{"compound": "ZrPt4HgAu3", "space_group": "No. 42", "method": "WC", "remark": "doubtful: it includes the strain energy of another functional's geometry", "enthalpy of mixing ΔH_mix from the I4/mmm end members ZrPt4Au4 and ZrPt4Hg4 [meV/atom]": -14.09}
{"compound": "ZrPt4Hg2Au2", "space_group": "No. 44", "method": "r2SCAN", "remark": "doubtful: the cell and its end members may not have kept one structure", "enthalpy of mixing ΔH_mix from the I4/mmm end members ZrPt4Au4 and ZrPt4Hg4 [meV/atom]": -2.062}